Computed values

HSE06 hybrid DFT run on Bi3InO6 in R-3 finished: calculated smallest direct band-gap energy E_g,dir = 3.52 eV, calculated energy gap including spin-orbit interaction = 3.23 eV, density = 8.34 g/cm3, energy above the lowest-energy combination of other phases = 61 meV atom⁻¹
r2SCAN meta-GGA run on TcFe8 in Fmmm, (115)-oriented surface finished: E_vac − E_F = 4.5 eV
r2SCAN meta-GGA run on half-Heusler ZrNiSn in F-43m (remark: no self-trapped carrier was found) finished: electron self-trapping energy = 0.00 eV, E_ST (electron localised on a metal or metalloid) = 0.00 eV
the study of adsorption in BEEF-vdW (on RPBE's structures) run on FeSi2 in Fm-3m, (111)-oriented surface finished: BEEF-vdW error estimate for E_ads(H) = 0.10 eV, BEEF-vdW ensemble spread in ΔE_ads(CH3) = 0.12 eV, BEEF-vdW error estimate for the adsorption energy of H relative to that of CH3 = 0.08 eV
r2SCAN meta-GGA run on Ni6SiB2 in Immm finished: density = 7.93 g/cm3, energy above the lowest-energy combination of other phases = 25 meV atom⁻¹, cohesion energy = 5.35 eV/atom, density of states at the Fermi level = 0.54 per eV per atom
the study of adsorption in BEEF-vdW (on RPBE's structures) run on Cu12Ga3Ge in Pmm2, (001)-oriented surface, slab: large finished: BEEF-vdW ensemble spread in ΔE_ads(COOH) = 0.19 eV, BEEF-vdW ensemble spread in ΔE_ads(HCOO) = 0.25 eV, BEEF-vdW ensemble uncertainty in the adsorption energy difference between COOH and HCOO = 0.14 eV
r2SCAN meta-GGA run on NiRhAs in Pnma, (101)-oriented surface, no spin finished: surface energy per unit area = 1.3 J m-2
r2SCAN meta-GGA run on NaSi2N3 in Cmc2_1 finished: formation energy = -1.2 eV/atom
r2SCAN meta-GGA run on Sc36GaGe18N18 in P-6m2, no spin finished: density = 4.81 g/cm3, cohesion energy = 5.56 eV/atom, density of states at the Fermi level = 0.264 per eV per atom
the study of adsorption in HSE06 (starting from r²SCAN's structures) run on ecandrewsite (ZnTiO3), (0001)-oriented surface finished: ΔE_ads(OH) at the HSE06 level = 2.39 eV
r2SCAN meta-GGA run on MnCo6Al5 in P-3m1 (remark: the magnetic order is undecided) finished: total magnetic moment per atom = 0.0 μB per atom
r2SCAN meta-GGA run on Sc3CO2 in Immm finished: B_0 = 182 GPa
r²SCAN+rVV10 run on BeSO4 in I-4 finished: total magnetic moment per atom = 0.0 μB per atom
r²SCAN+U run on Ni4TiGeO8 in F-43m, (100)-oriented surface finished: CO adsorption energy (ΔE_ads) at a cationic metal or metalloid center = -0.63 eV
r²SCANh run on In8Al23BiP32 in P-42m finished: volume per atom = 22 Å^3/atom
r2SCAN meta-GGA run on TiVTc2 in Fm-3m, (210)-oriented surface finished: surface energy per unit area = 3.2 J m-2
r²SCAN+rVV10 run on PbMgCdO4 in P4122 finished: B_0 = 130 GPa
r2SCAN meta-GGA run on ordered HgSe0.25S0.75 in P-43m finished: shear modulus G = 14 GPa, Young's modulus E = 38 GPa
the study of a defect in DD-RSH-CAM (with r²SCAN+rVV10's lattice and size correction) run on ε-InSe, Ga on the Se site finished: DD-RSH-CAM donor transition level below the conduction band minimum = 0.51 eV, DD-RSH-CAM acceptor ionisation energy of the defect, measured from the valence band edge = 1.03 eV, DD-RSH-CAM depth of the defect's deepest level from the nearer band edge = 0.51 eV
r2SCAN meta-GGA run on Mg2TiIr3 in Cmmm finished: B_0 = 186 GPa
r2SCAN meta-GGA run on RbEr2Cu3Se5 in Cmcm (remark: 4f moments left out) finished: total magnetic moment per atom = 0.0 μB per atom
the study of doping limits (r²SCAN, against HSE06's band edges) run on Ba2HfO4 in I4/mmm finished: p-type doping limit above the VBM = 0.74 eV, n-type pinning energy below the CBM = -0.25 eV
r²SCAN+rVV10 run on MgHfO3 in R3c, (0001)-oriented surface (remark: may be polar) finished: surface energy per unit area = 2.2 J m-2
r2SCAN meta-GGA run on ZnSc4N3 in P6_3/mmc, (0001)-oriented surface (remark: on the Sc side of (0001), next to Sc) finished: E_FS(H2 dissociation, adjacent fragments, r²SCAN) = -2.92 eV, TS energy for H2 bond scission calculated with the r2SCAN meta-GGA = 0.00 eV
r²SCAN, against HSE06's band edges run on Li5TaO5 in C2/m, Mo on the Ta site finished: donor ionization energy = 2.32 eV, acceptor energy level E_A measured from the top of the valence band = 3.88 eV, deepest defect energy level (above the VBM or below the CBM, whichever is closer) = 2.32 eV, defect PL peak position = 2.01 eV, classical carrier capture barrier ΔE_b = 0.98 eV
r2SCAN meta-GGA run on Hf3AlN in Cmcm, (001) surface finished: surface energy per unit area = 2.1 J m-2
HSE06 hybrid DFT run on KNaGeO3 in Pna2_1 finished: total magnetic moment per atom = 0.0 μB per atom
r²SCAN+rVV10 run on NaCl-type NdBi, (100)-oriented surface finished: surface energy per unit area = 0.7 J m-2
r2SCAN meta-GGA run on Pd3Sn2 in Ibam finished: density = 9.86 g/cm3, energy above the lowest-energy combination of other phases = 95 meV atom⁻¹, cohesion energy = 4.19 eV/atom, density of states at the Fermi level = 0.41 per eV per atom [observed: Pd3Sn2 (stannopalladinite, P63/mmc): density = 9.79 g/cm³ (X-ray density)]
r²SCAN+rVV10 run on ZrHg7As16 in C2 finished: density = 7.79 g/cm3, energy above the lowest-energy combination of other phases = 182 meV atom⁻¹, cohesion energy = 2.45 eV/atom, density of states at the Fermi level = 0.31 per eV per atom
r²SCAN+rVV10 run on GaSbTe2 in R-3m finished: formation energy = -0.1 eV/atom
HSE06 hybrid DFT run on La3BiO6 in Ibca finished: calculated smallest direct band-gap energy E_g,dir = 4.03 eV